DFT results

When the band of the Hf-N stretch of N bonded to two C and Hf (mixed with the skeletal bend at N bonded to two C and Hf; symmetric N-C stretch of CH3 bonded to N; one mode per cell) at the reacting site before the step O-Hf(C5H5)(NMe2)(OH)* + H2O → O-Hf(C5H5)(OH)2* + HNMe2 (earlier: HfCp(NMe2)3 binds at O-H and loses NMe2 as HNMe2, then H2O replaces the grafted group's NMe2 with OH, releasing HNMe2) on α-cristobalite SiO2(101) surface with 4.9 single silanol groups per nm² (1.6 nm² surface cell) is calculated with GGA-PBEsol (remark: such values missed their lab check in r2SCAN+rVV10), the harmonic frequency is 530 1/cm.